Calculated properties

Calculations on the Ba-Zn compound BaZn5 (Cmcm) (r2SCAN structure, axes c < b < a) with HSE06 + Boltzmann transport with a constant mean free path (remark: the same calculation in r2SCAN missed its lab check) yield an ordinary R_H at 295 K (H ∥ a, low-field limit, negative if electron-like) of 6.93 ×10⁻¹⁰ m³/C, a weak-field ordinary Hall coefficient at 295 K with the magnetic field along the b axis of 5.57 ×10⁻¹⁰ m³/C, an ordinary weak-field Hall coefficient at 295 K with the field along the c axis (negative for electron-like carriers) of -0.678 ×10⁻¹⁰ m³/C and an ordinary Hall coefficient R_0 in the weak-field limit at 295 K, averaged over directions (negative for electron-like carriers) of 3.94 ×10⁻¹⁰ m³/C.

Calculations on the Rb-In compound RbIn4 (I4/mmm) (r2SCAN structure) with r2SCAN + Boltzmann transport with a constant mean free path (remark: this method missed its lab check; a component's sign depends on the scattering that is assumed; the bands' parts of the mean Hall coefficient nearly cancel, so unequal scattering could change even its sign; so anisotropic that a polycrystal's value can lie far from the mean) yield an ordinary R_H at 295 K (H ∥ a, low-field limit, negative if electron-like) of 1.99 ×10⁻¹⁰ m³/C, an ordinary weak-field Hall coefficient at 295 K with the field along the c axis (negative for electron-like carriers) of 3.12 ×10⁻¹⁰ m³/C and an ordinary Hall coefficient R_0 in the weak-field limit at 295 K, averaged over directions (negative for electron-like carriers) of 2.36 ×10⁻¹⁰ m³/C.

Calculations on AlB2-type niobium diboride (r2SCAN structure) with LAK + Boltzmann transport with a constant mean free path (remark: the same calculation in r2SCAN missed its lab check) yield an ordinary R_H at 295 K (H ∥ a, low-field limit, negative if electron-like) of -1.41 ×10⁻¹⁰ m³/C, an ordinary weak-field Hall coefficient at 295 K with the field along the c axis (negative for electron-like carriers) of -0.764 ×10⁻¹⁰ m³/C and an ordinary Hall coefficient R_0 in the weak-field limit at 295 K, averaged over directions (negative for electron-like carriers) of -1.20 ×10⁻¹⁰ m³/C.

Calculations on the Ca-Pd compound Ca5Pd2 (C2/c) (r2SCAN structure, axes b < c < a) with r2SCAN + Boltzmann transport with a constant relaxation time (remark: this method missed its lab check on Hall coefficients for a constant mean free path) yield an ordinary Hall coefficient R_0 in the weak-field limit at 295 K, averaged over directions (negative for electron-like carriers) of -3.69 ×10⁻¹⁰ m³/C.

With r2SCAN + Boltzmann transport with electron-phonon scattering, we obtain for the molybdenum nickel phosphide MoNiP2 (P63/mmc) (remark: this method missed its lab check on Hall coefficients for a constant mean free path) an ordinary R_H at 295 K (H ∥ a, low-field limit, negative if electron-like) of 5.58 ×10⁻¹⁰ m³/C, an ordinary weak-field Hall coefficient at 295 K with the field along the c axis (negative for electron-like carriers) of -8.00 ×10⁻¹⁰ m³/C, an ordinary Hall coefficient R_0 in the weak-field limit at 295 K, averaged over directions (negative for electron-like carriers) of 1.05 ×10⁻¹⁰ m³/C and a phonon-limited μ_H at 295 K (from directional averages) of 4.9 cm²/Vs.

With r2SCAN + Boltzmann transport with a constant relaxation time, we obtain for HfVSi (P4/nmm) (r2SCAN structure) (remark: this method missed its lab check on Hall coefficients for a constant mean free path; so anisotropic that a polycrystal's value can lie far from the mean) an ordinary R_H at 295 K (H ∥ a, low-field limit, negative if electron-like) of 3.34 ×10⁻¹⁰ m³/C, an ordinary weak-field Hall coefficient at 295 K with the field along the c axis (negative for electron-like carriers) of 0.239 ×10⁻¹⁰ m³/C and an ordinary Hall coefficient R_0 in the weak-field limit at 295 K, averaged over directions (negative for electron-like carriers) of 2.31 ×10⁻¹⁰ m³/C.

With HSE06 + Boltzmann transport with a constant relaxation time, we obtain for D03 LaMg3 (r2SCAN structure) (remark: the same calculation in r2SCAN missed its lab check on Hall coefficients for a constant mean free path) a low-field ordinary Hall constant at 295 K (positive if hole-like) of -2.87 ×10⁻¹⁰ m³/C.

Calculations on the palladium arsenide Pd3As (I-4) (r2SCAN structure) with LAK + Boltzmann transport with a constant relaxation time (remark: the same calculation in r2SCAN missed its lab check on Hall coefficients for a constant mean free path; the mean Hall coefficient's sign depends on the scattering that is assumed; so anisotropic that a polycrystal's value can lie far from the mean) yield an ordinary R_H at 295 K (H ∥ a, low-field limit, negative if electron-like) of 0.037 ×10⁻¹⁰ m³/C, an ordinary weak-field Hall coefficient at 295 K with the field along the c axis (negative for electron-like carriers) of 2.82 ×10⁻¹⁰ m³/C and an ordinary Hall coefficient R_0 in the weak-field limit at 295 K, averaged over directions (negative for electron-like carriers) of 0.965 ×10⁻¹⁰ m³/C.

With LAK + Boltzmann transport with a constant relaxation time, we obtain for the yttrium aluminum carbide Y3AlC3 (Pmma) (r2SCAN structure, axes b < a < c) (remark: the same calculation in r2SCAN missed its lab check on Hall coefficients for a constant mean free path; without dispersion, so weakly bound layers or chains may lie too far apart; the mean Hall coefficient's sign depends on the scattering that is assumed; so anisotropic that a polycrystal's value can lie far from the mean) an ordinary R_H at 295 K (H ∥ a, low-field limit, negative if electron-like) of 0.785 ×10⁻¹⁰ m³/C, a weak-field ordinary Hall coefficient at 295 K with the magnetic field along the b axis of -4.39 ×10⁻¹⁰ m³/C, an ordinary weak-field Hall coefficient at 295 K with the field along the c axis (negative for electron-like carriers) of -0.028 ×10⁻¹⁰ m³/C and an ordinary Hall coefficient R_0 in the weak-field limit at 295 K, averaged over directions (negative for electron-like carriers) of -1.21 ×10⁻¹⁰ m³/C.

Calculations on Ni13Ga9 (C2/m) (r2SCAN structure, axes b < c < a) with r2SCAN + Boltzmann transport with a constant mean free path (remark: this method missed its lab check; the bands' parts of the mean Hall coefficient nearly cancel, so unequal scattering could change even its sign) yield an ordinary Hall coefficient R_0 in the weak-field limit at 295 K, averaged over directions (negative for electron-like carriers) of -0.366 ×10⁻¹⁰ m³/C.

With r2SCAN + spin-orbit coupling + Boltzmann transport with a constant relaxation time, we obtain for KCu4Se3 (P4/mmm) (r2SCAN structure) (remark: the same calculation in r2SCAN missed its lab check on Hall coefficients for a constant mean free path; so anisotropic that a polycrystal's value can lie far from the mean) an ordinary R_H at 295 K (H ∥ a, low-field limit, negative if electron-like) of 10.2 ×10⁻¹⁰ m³/C, an ordinary weak-field Hall coefficient at 295 K with the field along the c axis (negative for electron-like carriers) of 2.69 ×10⁻¹⁰ m³/C and an ordinary Hall coefficient R_0 in the weak-field limit at 295 K, averaged over directions (negative for electron-like carriers) of 7.72 ×10⁻¹⁰ m³/C.

With LAK + Boltzmann transport with a constant relaxation time, we obtain for Ba2Mg17 (R-3m) (r2SCAN structure) (remark: the same calculation in r2SCAN missed its lab check on Hall coefficients for a constant mean free path) an ordinary R_H at 295 K (H ∥ a, low-field limit, negative if electron-like) of 1.64 ×10⁻¹⁰ m³/C, an ordinary weak-field Hall coefficient at 295 K with the field along the c axis (negative for electron-like carriers) of 4.92 ×10⁻¹⁰ m³/C and an ordinary Hall coefficient R_0 in the weak-field limit at 295 K, averaged over directions (negative for electron-like carriers) of 2.73 ×10⁻¹⁰ m³/C.

Calculations on ScNi2Ga (Fm-3m) (r2SCAN structure) with r2SCAN + Boltzmann transport with a constant mean free path (remark: this method missed its lab check) yield a low-field ordinary Hall constant at 295 K (positive if hole-like) of 1.11 ×10⁻¹⁰ m³/C.

With LAK + Boltzmann transport with a constant relaxation time, we obtain for the barium rhodium germanide BaRh2Ge2 (I4/mmm) (r2SCAN structure) (remark: the same calculation in r2SCAN missed its lab check on Hall coefficients for a constant mean free path; the mean Hall coefficient's sign depends on the scattering that is assumed) an ordinary R_H at 295 K (H ∥ a, low-field limit, negative if electron-like) of 11.2 ×10⁻¹⁰ m³/C, an ordinary weak-field Hall coefficient at 295 K with the field along the c axis (negative for electron-like carriers) of -11.5 ×10⁻¹⁰ m³/C and an ordinary Hall coefficient R_0 in the weak-field limit at 295 K, averaged over directions (negative for electron-like carriers) of 3.60 ×10⁻¹⁰ m³/C.

Calculations on MoP (P-6m2) (r2SCAN structure) with PBEsol + Boltzmann transport with a constant relaxation time (remark: the same calculation in r2SCAN missed its lab check on Hall coefficients for a constant mean free path; the mean Hall coefficient's sign depends on the scattering that is assumed) yield an ordinary R_H at 295 K (H ∥ a, low-field limit, negative if electron-like) of 0.947 ×10⁻¹⁰ m³/C, an ordinary weak-field Hall coefficient at 295 K with the field along the c axis (negative for electron-like carriers) of -3.08 ×10⁻¹⁰ m³/C and an ordinary Hall coefficient R_0 in the weak-field limit at 295 K, averaged over directions (negative for electron-like carriers) of -0.395 ×10⁻¹⁰ m³/C.

Calculations on Ti2GaN MAX phase (r2SCAN structure) with r2SCAN + spin-orbit coupling + Boltzmann transport with a constant mean free path (remark: the same calculation in r2SCAN missed its lab check) yield an ordinary R_H at 295 K (H ∥ a, low-field limit, negative if electron-like) of -2.76 ×10⁻¹⁰ m³/C, an ordinary weak-field Hall coefficient at 295 K with the field along the c axis (negative for electron-like carriers) of -3.65 ×10⁻¹⁰ m³/C and an ordinary Hall coefficient R_0 in the weak-field limit at 295 K, averaged over directions (negative for electron-like carriers) of -3.06 ×10⁻¹⁰ m³/C.